DFT results

According to LDA on rescaled PBEsol geometries, an open step edge running parallel to [11-2] on N-terminated (111) terraces of cubic titanium nitride in Fm-3m, #225 (unreconstructed single-layer step, from vicinal (7 11 9) with terrace width 13.4 Å, most stable edge termination in PBEsol at midpoint chemical potentials, its lowest-coordinated atom being 3-fold coordinated N, deficient by 1 N per period relative to the bulk and terraces) (remark: such dipoles came out smaller than the few measured ones) has a step dipole moment per period (positive if it lowers the work function) of 2.484 D.